Calculated properties

bismuth copper oxysulfide (space group P4/nmm)
functional: r2SCAN+rVV10
shear modulus: 41 GPa
Young's modulus (Y): 109 GPa

molybdenum monocarbide (space group Pm-3m)
functional: DFT-r2SCAN
shear modulus: 121 GPa
Young's modulus (Y): 315 GPa